Simulation summary

formula	symmetry	case	method	remark	result
rutile TiO₂	-	coherent (111) epitaxy on WO₂, no misfit relaxation, film symmetry C2/c	LDA	not checked against measurements	elastic strain energy relative to the stress-free state 110.2 meV per formula unit; in-plane stress (σxx + σyy)/2 (tensile positive) 8.7 GPa; strain applied to the film plane via the basal-plane lattice parameter (tension positive) 6.77 %; strain applied to the film plane via the c lattice parameter (tension positive) -5.62 %
bare (010)-oriented β-Ga₂O₃ surface	-	surface Ga atom (bonded to 3 O, and to O of the adsorbate; 0.1 Å below the adsorbate-free surface's top heavy atom) beside the adsorbed product of the step MoO2Cl2 → MoO2Cl* + Cl*, at a coverage of 0.73/nm²	r2SCAN+rVV10	the surface is metastable, as it has a lower form; the product may have lower forms	min. Ga-O bond distance 1.76 Å; maximum Ga–O bond length 1.92 Å; r(Ga_surf–O_ads) 1.89 Å
O at an interstitial site in low-density amorphous InGaZnO₄, ρ = 4.75 g cm⁻³	-	peroxide-type site, coordination in charge state 0: O_a (Ga 1.90 Å, Ga 1.95 Å), O_b (Zn 2.07 Å, In 2.33 Å)	HSE06 (relaxed in HSE06)	a learned potential made the glass; not checked against measurements, and a related check on crystals missed; one site in one model	(-/0) level's depth below the conduction band minimum 0.94 eV; (2-/-) level's depth below the conduction band minimum 1.26 eV; (2-/0) level relative to the valence band maximum 1.67 eV; (-/0) level relative to the valence band maximum 1.83 eV; (2-/-) level relative to the valence band maximum 1.51 eV
MoSi2	I4/mmm	Li on Si's site	RPBE on r2SCAN geometries	not checked against measurements; may not be converged with the cell's size	Li impurity formation energy, referenced to bulk Li and bulk Si 0.87 eV
polar orthorhombic (Pca21) ZrO2 with Ge on 6.25% of the cation sites	-	clamped to the polar phase's (001) plane at -3% biaxial strain, in its own lowest orientation, one quasi-random Zr30Ge2O64 cell	r2SCAN+rVV10	not checked against measurements	calculated bandgap energy (counting any defect levels) 4.30 eV
reaction Al(acac)* → Al* + acac* on Al-terminated θ-CuAl2(001) precovered with 10.9 O per nm²	-	1.46 nm² cell, acac: acetylacetonate	RPBE//rev-vdW-DF2	the surface itself rearranges; the layer has a lower arrangement that the search missed; the saddle has no imaginary mode on a rigid slab; counts from the reactant's rearranged layer; the top may be too high, as its layer is in a higher form than the reactant's; may include a further rebuilding of the surface; the barrier may be too low, as DFT didn't follow the whole path	activation barrier for the back reaction starting from separately adsorbed products 2.90 eV
2×1 reconstruction of the clean Si(001) surface	-	reaction SiH4(g) → SiH3* + H* (dissociative adsorption; SiH3 goes to the Si atom and H to the Ga atom) at the two atoms of one dimer (bare Si and bare Ga), 2.36 nm² surface cell	HSE06-D3(BJ)//r2SCAN+rVV10	r2SCAN+rVV10 missed its lab check on barriers; a lower path may exist	activation energy from the adsorbed state 0.79 eV; ΔETS with reactants at infinite separation as reference 0.22 eV; reverse activation barrier Ea(rev) 1.62 eV; ΔE‡_overall, largest rise from any state to a subsequent one 0.79 eV
gas-phase dissociative ionization e⁻ + GaMe(OSiH3) → Ga(OSiH3)⁺ + CH3 + 2 e⁻	-	-	PBE0-D3(BJ)//ωB97X-D3(BJ)	not checked against measurements	Eth (thermochemical, 0 K) 10.36 eV
amorphous In-Ga-Zn oxide (In:Ga:Zn = 5:1:3)	-	O atom (bonded to 2 In and 1 Zn; 2.60 Å from the defect) at an O vacancy (charge +2; the missing O was bonded to 4 In; nearest metals In at 2.2 Å, In at 2.4 Å, In at 2.4 Å, In at 2.4 Å and Zn at 3.6 Å)	LAK on r2SCAN geometries	such values missed their lab check; a learned potential made the glass	¹⁷O NMR quadrupolar coupling parameter C_Q 4.70 MHz
bond scission in adsorbed CHCCHC to give 2 CHC* on Ru(101̄1)	-	-	rev-vdW-DF2	this method missed its lab check	activation energy from the adsorbed reactant 0.92 eV
β-trisilicon tetranitride	-	Hg-on-Si substitution (Hg_Si), total spin moment of 1 μB in the -3 charge state and 0 μB in the -4 charge state	HISS + one-dimensional multiphonon theory with HSE06 coupling	it has rearranged away from the named sites; one charge is never the lowest (negative U); an unsure charge correction; other routes probably dominate; the repulsion is overstated; such values missed their lab check badly, and real capture can be far faster	σn(T = 300 K) for direct multiphonon capture of an electron at a defect of charge -3 5.3e-24 cm²
indium gallium oxide (amorphous, 3 In per 1 Ga)	-	O atom (bonded to 3 In and 1 Ga; 3.83 Å from the defect) at interstitial H (charge +1; as a hydroxyl; nearest metals In at 2.8 Å, Ga at 2.9 Å, In at 2.9 Å, In at 3.1 Å and In at 3.1 Å)	r²SCAN	not checked against measurements; a learned potential made the glass; includes a lasting rearrangement of the glass; without the cell's charged background, about 0.2 eV higher per unit of positive charge; with the core hole its sign may differ	initial-state O 1s core-level binding energy shift relative to the O average in the defect-free film -0.18 eV; initial-state ΔBE(O 1s) vs. the same atom without the defect 0.01 eV
a 5-layer stack of MoS2 in AbA CaC BcB CbC BaB stacking	-	sites lettered from the bottom, anions in capitals	LDA	not checked against measurements	valence-band maximum (VBM) vs. vacuum above the slab -5.452 eV; E_CBM − E_vac (top side) -4.671 eV
hydroxylated α-Al₂O₃(0001) surface with 15.3 bridging OH groups per nm²	-	surface O atom (bonded to H and Al, and to W of the adsorbate; donating 2 H bonds to O; 0.3 Å above the adsorbate-free surface's top heavy atom) beside intact adsorbed WOF4, at a coverage of 0.73/nm²	r2SCAN ΔSCF on r2SCAN+rVV10 geometries	its lab check passed, but had no case like this	O 1s BE (vs. E_vac of the adsorbate-free surface, one-point calibration to experiment) 536.06 eV; ΔBE(O 1s) vs. the substrate peak 1.82 eV; O 1s XPS shift due to initial-state effects, measured from the substrate's own peak 1.56 eV; core-hole screening contribution to the O 1s BE shift relative to the substrate signal 0.26 eV
InGaZnO4 (R3m) with Sc on 6.25% of the In sites (7.7×10²⁰ cm⁻³)	-	crystal with Ga and Zn in separate layers, periodic array of neutral dopants, at the undoped r2SCAN lattice	r²SCAN	not checked against measurements	average linear lattice strain if the cell were allowed to relax -0.053 %; strain along the c axis if the cell were allowed to relax -0.048 %; relative change in lattice parameter perpendicular to c at zero stress -0.056 %; Δa/a per unit doping concentration -0.70 Å^3; calculated strain-induced band-gap shift (dopant lattice strain only) 0.006 eV
aqueous-phase transformation of octahedral [MgF(H₂O)₅]⁺ (S = 0) into trigonal bipyramidal [MgF(H₂O)₄]⁺ (S = 0)	-	mass-balanced with liquid-phase water	LC-ωPBE-D3(BJ)/SMD//B3LYP-D4 with no outer waters	not checked against measurements	change in standard Gibbs free energy at 25 °C 6.1 kJ/mol